formula; case; functional; remark; reaction energy relative to isolated adsorbed species, without coadsorbate interactions [eV]
reaction Ru(cymene)(tmm)* → Ru(tmm)* + cymene* on Ru(0001); cymene: p-cymene, tmm: trimethylenemethane; r2SCAN+rVV10//rev-vdW-DF2; this method puts whole depositions too far uphill; -3.27